Simulation summary

| compound | functional | remark | energy of a form that breaks surface bonds, relative to the lowest intact form [eV] |
|---|---|---|---|
| a 6-atom Co cluster on TiN(111), with a full layer of NH in the places of the next N | r2SCAN+rVV10 | an idealized termination; this method missed its lab check; reactions weren't searched for, so a lower one may exist | -1.88 |
| Mo_2 on low-temperature (α) cristobalite SiO2(101), 4.9 Cl·nm⁻² | r2SCAN+rVV10 | this method missed its lab check; reactions weren't searched for, so a lower one may exist | -3.39 |
| a 4-atom Ta cluster on bare Si(100), with buckled dimers (p(2×2)) | r2SCAN+rVV10 | this method missed its lab check; reactions weren't searched for, so a lower one may exist | 0.61 |
| Fe_5/ML-MoS2 (ML = monolayer) | r2SCAN+rVV10 | this method missed its lab check; reactions weren't searched for, so a lower one may exist | -1.03 |
| 6-atom Ir cluster on the bare GaN(10-10) surface | r2SCAN+rVV10 | this method missed its lab check; reactions weren't searched for, so a lower one may exist | -0.46 |